| Crystal | Space group | Case | Theory | Result | expt. |
|---|---|---|---|---|---|
| AgBr3Rb | I4/mmm | - | r²SCAN+rVV10 | density 4.72 g/cm³; energy above competing phases -18 meV/atom; cohesive energy 2.72 eV/atom; states at Fermi level 0.19 per eV per atom | - |
| thallium gallium ditelluride (TlGaTe2) | I4/mcm | - | r2SCAN | density 6.92 g/cm³; energy above competing phases -70 meV/atom; cohesive energy 2.82 eV/atom | - |
| AsFeTi | P4/nmm | no spin | r²SCAN+rVV10 | density 7.26 g/cm³; cohesive energy 4.86 eV/atom; states at Fermi level 0.92 per eV per atom | - |
| I2NiSe6 | P-1 | - | r²SCAN+rVV10 | density 5.02 g/cm³; energy above competing phases 82 meV/atom; cohesive energy 2.71 eV/atom | - |
| RbBrCl2 | P6222 | - | r2SCAN | density 1.60 g/cm³; energy above competing phases 102 meV/atom; cohesive energy 2.28 eV/atom | - |
| Ti2Fe3Be | P63/mmc | - | r2SCAN | density 6.12 g/cm³; energy above competing phases 21 meV/atom; cohesive energy 4.75 eV/atom; states at Fermi level 0.58 per eV per atom | - |
| rutile FeF2 | P42/mnm | - | r²SCAN+U+rVV10 | density 4.29 g/cm³; energy above competing phases -194 meV/atom | density 4.28 g/cm³ (rutile) |
| CoTi2 | I4/mcm | - | PBE | density 5.74 g/cm³; energy above competing phases 24 meV/atom; cohesive energy 5.46 eV/atom; states at Fermi level 1.37 per eV per atom | - |
| lead metastannate (PbSnO3) | R3c | - | r2SCAN | density 9.10 g/cm³; energy above competing phases 62 meV/atom; cohesive energy 4.50 eV/atom | PbSnO3 (phase not stated): density 8.1 g/cm³ |
| CrLi2O4V | Imma | - | r²SCAN+U | density 4.26 g/cm³; energy above competing phases 7 meV/atom | - |
| BCrO7V | P1 | - | r²SCAN+U | density 2.57 g/cm³; energy above competing phases 38 meV/atom | - |
| RbZnBe3F9 | P-6c2 | - | r2SCAN | density 3.10 g/cm³; energy above competing phases -7 meV/atom; cohesive energy 4.82 eV/atom | - |
| MnNa2O2 | P-1 | - | r2SCAN | density 3.23 g/cm³; cohesive energy 3.84 eV/atom | - |
| NiO6ReV | P42nm | - | r2SCAN | density 7.07 g/cm³; energy above competing phases 41 meV/atom; cohesive energy 5.68 eV/atom; states at Fermi level 0.08 per eV per atom | - |
| Cr4BeB4 | Immm | - | PBE | density 5.74 g/cm³; energy above competing phases 13 meV/atom; cohesive energy 5.49 eV/atom; states at Fermi level 0.51 per eV per atom | - |
| inverse Heusler CoMn2Sb | - | - | PBE | density 9.00 g/cm³; energy above competing phases 156 meV/atom; cohesive energy 3.80 eV/atom; states at Fermi level 0.74 per eV per atom | - |
| AgLi3Mn2S4 | I-4 | - | BEEF-vdW | density 3.16 g/cm³ | - |
| P2S5Sr2Te | P1 | - | r²SCAN+rVV10 | density 3.41 g/cm³; cohesive energy 4.10 eV/atom | - |
| CoMg3O4 | Pm-3m | - | r²SCAN+U | density 4.33 g/cm³; energy above competing phases -2 meV/atom | - |
| NiVF6 | R-3 | - | r²SCAN+rVV10 | density 4.08 g/cm³; energy above competing phases -24 meV/atom; cohesive energy 4.73 eV/atom | - |
| ordered BaTe0.5S1.5 | Pmc21 | - | r²SCAN+rVV10 | density 4.62 g/cm³; energy above competing phases 88 meV/atom; cohesive energy 4.29 eV/atom | - |
| Pb2SbTe4Tl | R3m | - | rev-vdW-DF2 | density 7.53 g/cm³; energy above competing phases 13 meV/atom | - |
| Rb2Te | P63/mmc | - | r²SCAN+rVV10 | density 4.00 g/cm³; energy above competing phases 10 meV/atom; cohesive energy 2.58 eV/atom | Rb2Te (phase not stated): density 3.62 g/cm³ (pycnometric) |
| HK3O2 | R3c | - | r2SCAN | density 2.33 g/cm³; energy above competing phases 37 meV/atom; cohesive energy 3.03 eV/atom | - |